{"formula": "monoclinic barium bismuth oxide", "sg": "C2/m", "case": "+6.75% [010]/[001] shear strain", "xc": "RPBE", "mean density of states in a window of roughly ±0.2 eV centred on EF [states/eV per atom]": 0.080, "strain energy [meV/atom]": 10.99, "tangential stress [GPa]": 3.004}
{"formula": "CuAl2", "sg": "C2/m", "case": "(001)-plane biaxial strain: +0.5%", "xc": "PBE", "mean density of states in a window of roughly ±0.2 eV centred on EF [states/eV per atom]": 0.284}
{"formula": "InYN2", "sg": "P4/mmm", "xc": "PBEsol", "remark": "doubtful", "mean density of states in a window of roughly ±0.2 eV centred on EF [states/eV per atom]": 0.026}
{"formula": "SnAu", "sg": "Pnma", "experiment": "SnAu (δ, P63/mmc): melting point = 419.3 °C", "xc": "PBEsol", "mean density of states in a window of roughly ±0.2 eV centred on EF [states/eV per atom]": 0.419, "Tm [K]": 587.3}